{"formula": "L12 titanium trialuminide", "xc": "RPA@r²SCAN", "total-energy difference E − E_I4/mmm [meV/atom]": 32.71}
{"formula": "BaMg2Sb2", "sg": "#164", "xc": "HSE06 hybrid DFT", "remark": "doubtful: it includes the strain energy of another functional's geometry", "total-energy difference E − E_I4/mmm [meV/atom]": -38.61}